Computed values

| crystal | space group | case | theory | remark | result |
|---|---|---|---|---|---|
| MoNi<sub>2</sub>Sn | Fm-3m, no. 225 | +1.5% biaxial strain in the (001) plane, other dimensions held | DFT-PBEsol | - | mean density of states in a window of roughly ±0.2 eV centred on E<sub>F</sub> 1.067 states/eV per atom; mean Fermi speed 2.248 10⁵ m/s; near-E<sub>F</sub> spin polarization 36.52 %; maximum site-projected spin moment 0.848 μ_B; total energy per atom referenced to zero strain 6.607 meV atom⁻¹; mean in-plane stress σ<sub>∥</sub> (positive = tensile) 5.382 GPa |
| Sr<sub>3</sub>Hf<sub>2</sub>ZrO<sub>9</sub> | P-3m1, no. 164 | - | DFT-PBEsol | doubtful | harmonic average of the effective mass of holes over crystal directions 1.219 m_e |
| GeSnSSe<sub>3</sub> | - | nanosheet | DFT (r2SCAN) | - | calculated E<sub>g</sub> (direct) 0.657 eV |
| ScNbPS<sub>2</sub> | R3m, no. 160 | -0.5% biaxial strain in the (0001) plane | DFT (r2SCAN) | - | mean density of states in a window of roughly ±0.2 eV centred on E<sub>F</sub> 0.423 states/eV per atom |
| HfSi<sub>5</sub>N<sub>8</sub> | I-4, no. 82 | - | PET-OMat-S+D3(BJ) (machine-learned potential) | - | lowest Γ-point phonon frequency excluding acoustic modes (imaginary reported as negative) 67.46 cm^-1 |
| K<sub>4</sub>Br<sub>3</sub>Cl | Im-3m, no. 229 | - | MACE-MPA-0 (machine-learned potential) | - | lowest Γ-point phonon frequency excluding acoustic modes (imaginary reported as negative) -32.79 cm^-1 |
| monoclinic Sn4SSeTe2 | Pm | - | rVV10 | - | mean distance between the Sn site and its first-shell neighbors 2.880 Å |
| Ga<sub>3</sub>B<sub>3</sub>N<sub>4</sub>P<sub>2</sub> | P3m1, no. 156 | - | PBE+rVV10L | - | mean density of states in a window of roughly ±0.4 eV centred on E<sub>F</sub> 0.239 states/eV per atom |